{"compound": "Pmmn RuB2(110) on Pnnm InS(100)", "method": "r²SCAN+rVV10", "shortest interfacial contact distance [angstrom]": 1.81, "interface dipole [eV]": 0.195}
{"compound": "C2/m AlNbO4(001) on P63/mmc WSe2(0001)", "method": "r²SCAN+rVV10", "work per unit area to separate the interface into two free surfaces [J m-2]": 0.303, "shortest interfacial contact distance [angstrom]": 3.19, "interface dipole [eV]": 0.421}